First-principles data

## InGaZnO4 in a low-density amorphous state at 5.53 g/cm³, O atom (bonded to 1 In and 3 Zn; 3.48 Å from the defect) at an O vacancy holding two H (charge +2; as one H on metal and a hydroxyl; the missing O was bonded to 1 Ga and 2 Zn; nearest metals Ga at 2.1 Å, Zn at 2.2 Å, Zn at 2.5 Å, Zn at 3.3 Å and Ga at 3.9 Å)
r²SCAN results
remark: not checked against measurements; a learned potential made the glass; without the cell's charged background, about 0.2 eV higher per unit of positive charge; with the core hole its sign may differ
initial-state O 1s core-level binding energy shift relative to the O average in the defect-free film: 0.29 eV
O 1s BE shift (initial state only, same atom, defective minus pristine): 0.16 eV